First-principles data

Task: estimate the r2SCAN-D4//ωB97X-D3(BJ) result for the gas-phase dissociative electron attachment e⁻ + Zr(CH2Ph)Cl3 → Zr(CH2Ph)Cl2⁻ (rearranged) + Cl (remark: not checked against measurements).
Answer: thermochemical threshold energy at 0 K 3.05 eV

Q: What does ωB97M-V//ωB97X-D3(BJ) give for the gas-phase dissociative ionization e⁻ + AlI2 → AlI + I⁺ + 2 e⁻ (remark: not checked against measurements)?
A: The thermochemical threshold energy at 0 K is 11.77 eV.